Simulation summary

Compound & System & Functional & Result \\
\hline
centrosymmetric orthorhombic (Pbcn) Hf$_{0.5}$Zr$_{0.5}$O$_{2}$ with Mg dopants on 3.12% and W dopants on 3.12% of the metal sites & unstressed, disorder represented by a single Hf$_{15}$Zr$_{15}$MgWO$_{64}$ quasirandom cell & r2SCAN+rVV10 & ECN(Mg) 5.9; d$_{mean}$(Mg), bond length 2.109 Å; ECN(Hf) 5.7; d$_{mean}$(Hf), bond length 2.076 Å; ECN(Zr) 5.7; d$_{mean}$(Zr), bond length 2.094 Å \\
layered hexagonal Al$_{0.75}$Sc$_{0.25}$N alloyed with Mg and Hf (8.33% and 8.33% of the cation sublattice, respectively), flat layers imposed & unstressed, disorder represented by a single Al$_{28}$Sc$_{12}$Hf$_{4}$Mg$_{4}$N$_{48}$ quasirandom cell & r2SCAN+rVV10 & ECN(Mg) 4.7; d$_{mean}$(Mg), bond length 2.119 Å; ECN(N) 4.5; d$_{mean}$(N), bond length 2.024 Å \\